crystal & space group & system & theory & remark & result \\
\hline
Y2GaSnGe & P21/m & neutral Y vacancy, 30-atom cell & HSE06 & - & N(E) within ~0.4 eV of EF 0.446 states/eV per atom \\
hafnium zirconium titanium nitride HfZr2TiN4 & #99 & niobium substituting for zirconium (site 1 of 2), 1 in 8 & r²SCAN & - & N(E) within ~0.4 eV of EF 0.357 states/eV per atom \\
Ca2Au9Sn & C2/m & - & r²SCAN & - & N(E) within ~0.4 eV of EF 0.354 states/eV per atom \\
Nb-Fe compound NbFe3 & #221 & - & r²SCAN & - & N(E) within ~0.4 eV of EF 0.846 states/eV per atom; spin polarization around the Fermi energy -83.04 %; largest local spin magnetic moment μ_spin 1.971 μ_B \\
NbW3Se7Te & #156 & - & GFN1-xTB (tight binding) & - & N(E) within ~0.4 eV of EF 0.374 states/eV per atom \\
Ga24Al8AsN27P4 & #156 & - & HSE06 & - & N(E) within ~0.4 eV of EF 0.029 states/eV per atom \\
calcium palladium aluminum germanide CaPdAlGe & #160 & - & r²SCAN & - & N(E) within ~0.4 eV of EF 0.450 states/eV per atom \\
Ir-Ga-Al compound Ir4Ga3Al & #123 & neutral aluminum on the gallium site (site 1 of 2), 32-atom cell & MS-PBEl & - & N(E) within ~0.4 eV of EF 0.310 states/eV per atom \\
CsCl-type RuSi & - & sodium substituting for silicon, 1 in 16 & GGA-PBEsol & doubtful & N(E) within ~0.4 eV of EF 0.244 states/eV per atom \\
La-Pd-Cu-Al compound La3Pd2CuAl3 & #157 & zirconium substituting for lanthanum, 1 in 9 & HSEsol & - & N(E) within ~0.4 eV of EF 0.437 states/eV per atom \\
Ti-Ta-Ru compound TiTaRu2 & #65 & niobium substituting for titanium (site 2 of 2), 1 in 6 & r2SCAN+D3(BJ) & - & N(E) within ~0.4 eV of EF 0.803 states/eV per atom \\
Sc3C2Sb & #194 & neutral antimony on the scandium site (3-fold site), 36-atom cell & r²SCAN & - & N(E) within ~0.4 eV of EF 0.380 states/eV per atom \\